DFT results

r²SCAN+rVV10 run on amorphous HfO2 with 6.7 OH per nm², (cyclopentadienyl)tris(dimethylamido)hafnium adsorbed on a full inhibitor layer of benzotriazole (bound by benzotriazole + OH* → C6H4N3* + H2O; 4.2 per nm²), 1.19 nm² cell (remark: one patch of a glass that a learned potential made) finished: closest approach of the molecule's Hf to any inhibitor H atom = 3.06 Å, precursor Hf height above the top non-hydrogen atom of the undisturbed layer = 1.5 Å, net Bader charge on the adsorbed molecule = 0.01 e
transition-state theory on rev-vdW-DF2//r²SCAN+rVV10 run on bare TiN(100), MoO2Cl2 adsorbed on a full inhibitor layer of 1-octanethiol (bound by OctSH → C8H17S* + ½ H2; 5.6 per nm²), less one molecule per cell,, 1.78 nm² cell, gas at 10 Pa (remark: not checked against measurements; the adsorbed precursor has a lower state, perhaps behind a barrier; the reference layer relaxed to a lower form; with estimated vibrations) finished: log10(equilibrium coverage) of the molecularly adsorbed species at 400 °C, as a fraction of sites and with reactions neglected = -10.4
r²SCAN+rVV10 run on amorphous SiO₂ with 4.1 OH/nm², dicarbonyl(cyclopentadienyl)cobalt adsorbed on a full inhibitor layer of acetic acid (bound by AcOH + OH* → C2H3O2* + H2O; 3.4 per nm²), 1.45 nm² supercell (remark: not checked against measurements; one patch of a glass that a learned potential made; the slab has a lower form) finished: energy of molecular adsorption, with negative values meaning bound = -0.69 eV
r²SCAN+rVV10 run on clean W(110), Si2Cl6 adsorbed on a full inhibitor layer of aniline (bound by aniline → C6H6N* + ½ H2; 2.7 per nm²), less one molecule per cell,, 1.48 nm² supercell (remark: not checked against measurements) finished: energy of molecular adsorption, with negative values meaning bound = -0.81 eV